Computed values

At the DFT (LDA) level, Ti3S2O4 [C2/m] (remark: doubtful: it includes the strain energy of another functional's geometry) shows a formation energy of -2.6 eV/atom.
According to DFT (r2SCAN), hexagonal LaPtZn [P6₃/mmc] (remark: without LO-TO splitting) has a highest zone-center phonon frequency of 191 cm-1.
According to mBEEF, LaYO3 [P-3m1] (-1% uniaxial strain along [0001]) has a calculated smallest direct gap of 4.674 eV.
According to SevenNet-0 (machine-learned potential), orthorhombic ordered BaMg₀.₅Cd₀.₅Pt₂In [C222] has a volume of 24 Å³/atom.
At the MGGAC level, rhombohedral MgInGaO₄ [R3m] (-1% (0001) biaxial strain) shows a calculated smallest direct gap of 3.237 eV.
At the HSE12+SOC level, tetragonal La₂YSn [P4/mmm] shows a calculated band gap of 0.0 eV.
At the SOGGA11 level, tetragonal Ca₄BiTe₂Br [I4/mmm] shows a calculated smallest direct gap of 1.257 eV.
At the DFT-PBEsol level, trigonal NbW₅ [P3̄m1] shows a bulk modulus of 299 GPa.
At the DFT (r2SCAN) level, LaCuSi2 [R-3m] shows a formation energy of -0.5 eV/atom.
At the hybrid DFT (HSE06) level, Zr2C [P42/mnm] shows a calculated band gap of 0.0 eV.
According to DFT (r2SCAN), orthorhombic GeS₂ (germanium disulfide) [Fdd2] ([010] axis strained uniaxially by +0.8%) has an energy relative to the unstrained cell of 0.345 meV/atom and a uniaxial stress, positive in tension of 0.456 GPa.
According to vdW-DF-cx, tetragonal Sr₂LaNi [P4mm] (constrained to the Ca₂LaNi lattice) has a density of states within about 0.2 eV of the Fermi level of 0.807 states/eV per atom and a mean Fermi velocity of 2.620 10⁵ m/s.
According to DFT (LDA), MoPdGe [P-62m] (on the lattice of TiPdGe) has a density of states within about 0.2 eV of the Fermi level of 0.909 states/eV per atom.
At the HISS+SOC level, tetragonal Na₂LiInI₄ [I4/mmm] shows a lowest optical phonon at the zone centre (negative if imaginary) of -111.0 cm⁻¹.
According to BEEF-vdW, tetragonal HfZrMoNi [P4mm] has a volume of 18 Å³/atom.
According to HSEsol, face-centered cubic rhodium has a density of states within about 0.4 eV of the Fermi level of 0.885 states/eV per atom.